r2SCAN run on Ca3Al2TiSi3O13F2 [P-1] finished: computed EP at the smallest direct gap = 0.11 eV
Boltzmann equation in r²SCAN run on Zn2BiSb3 [#76], temperature: 300 finished: Tr(κL)/3 at room temperature from DFT (r2SCAN) and the Boltzmann transport equation = 4.38 W m⁻¹ K⁻¹, lowest principal lattice thermal conductivity at room temperature from the phonon Boltzmann equation with r2SCAN force constants = 3.63 W m⁻¹ K⁻¹, max-to-min anisotropy ratio of the phonon thermal conductivity at room temperature from r²SCAN BTE calculations = 1.31, r2SCAN Boltzmann-equation mean phonon linewidth relative to frequency at room temperature = 1.13 %, r2SCAN BTE coherent share of κ_lat at room temperature = 1.63 %
r2SCAN run on alpha-VIr [Cmmm] finished: shear modulus μ = 132 GPa, elastic modulus (E) = 342 GPa
r2SCAN run on D019 Ti3In finished: magnetization M = 0.00 Bohr magnetons per atom
r²SCANh run on orthorhombic Lu2W3O12 finished: computed lowest direct bandgap = 6.10 eV, density = 5.29 g/cc, energy above the lowest-energy combination of other phases = -8 meV per atom
r2SCAN run on Cu2ZnSiTeSe3 [#8] finished: ΔHf = -0.41 eV atom⁻¹
r2SCAN run on (001)-oriented BeGa2O4 surface [#11] finished: surface energy γ = 0.91 J m⁻²
r²SCAN+U run on Cu2CdO4 [P2/c] finished: mean atomic volume = 12.3 Å³/atom